Simulation summary

Mn₂Fe₄Ga₂C (P4/mmm) by SevenNet-0 (machine-learned potential) => energy of formation -0.1 eV/atom
Hf₃Ni₄Ge₂Si₂ (C2/m), Ga_Si, 1 in 6 by BEEF-vdW => density of states within about 0.4 eV of the Fermi level 0.402 states/eV per atom